DFT results

crystal, system, method, remark, isotropic ³¹P hyperfine coupling constant [MHz], ³¹P anisotropic hyperfine coupling constant b (A∥ = a + 2b) [MHz]
InP, "indium-on-phosphorus antisite, charge +3, spin 1/2, about Cs symmetry, nucleus: P with 4 In at 2.54 to 2.56 Å, 7.39 Å from the atom with the most spin, mean of 2 alike", r2SCAN on HSE06 geometries, this charge is never the stable one; the isotropic part lacks core polarization, 23.2, 5.83
GaP, "cadmium-zinc pair (Cd(Ga)–Zn(Ga)), charge -1, spin 1/2, about Cs symmetry, nucleus: P with 3 Ga at 2.34 to 2.36 Å and 1 Zn at 2.39 Å, 3.69 Å from the atom with the most spin", r2SCAN on HSE06 geometries, the isotropic part lacks core polarization, 99.4, 41.8